First-principles data

compound & case & theory & remark & effective correlation energy U_eff at charge state 0 [eV] & effective correlation energy U_eff at charge state -1 [eV] \\
\hline
extra carbon atom in an interstitial position near the SiO$_{2}$/SiC(11-20) boundary (4H polytype) & in amorphous SiO$_{2}$, 4.6 Å from interface 2, coordinated by 1 O and 1 Si in charge state +2 and by 1 O and 2 Si in charge state -2 & r²SCAN & one site in one model; includes a wider rearrangement of the stack; not converged with the cell's size; the same calculation in HSE06 missed its lab check & 2.02 & 1.05 \\